First-principles data

Calculations on AlAs (F-43m) with Ge on 6.25% of the Al sites (1.4×10²¹ cm⁻³) (periodic array of neutral dopants, at the undoped r2SCAN lattice, no spin-orbit coupling) with DFT (r2SCAN) (remark: not checked against measurements; its carriers are neither clearly free nor bound) yield a calculated Ge s in-gap level position (majority spin, mean) relative to the valence band maximum of 1.68 eV, a calculated bottom of the Ge s in-gap level in the majority-spin channel, referenced to the valence band maximum of 1.40 eV, a calculated upper band edge of the in-gap Ge s level (majority spin) above the VB edge of 1.79 eV, a percent occupancy of the majority-spin Ge s level in the forbidden gap of 86 % and a Ge projection of the majority-spin Ge s-like in-gap band of 30 %.